Simulation summary

PbSnI<sub>4</sub> [P2/m] by PBE+D3(BJ) → hole mass (harmonic mean over directions) 0.696 m_e, shear modulus (Hill average) 7.13 GPa, Young's modulus (Hill average) 18.32 GPa
β-Si<sub>3</sub>N<sub>4</sub> (0001) [P6<sub>3</sub>/m], t<sub>film</sub> = 7.3 Å by PBEsol+D3(BJ) (remark: doubtful: it includes the strain energy of another functional's geometry) → surface energy 3.24 J/m2; vs lab value: Si3N4 (phase not stated): mean surface energy = 1.8 J/m² (powder, clean, not oxidised)